At the r²SCAN+rVV10 level, Sn1 Sr3 Te4 [Pm-3m] shows a density of 5.16 g/cm³, an energy above competing phases of 22 meV/atom and a cohesive energy of 3.99 eV/atom.
According to r²SCAN+rVV10, Bi2ICl [C2/m] has a density of 6.73 g/cm³, an energy above competing phases of 20 meV/atom and a cohesive energy of 2.52 eV/atom.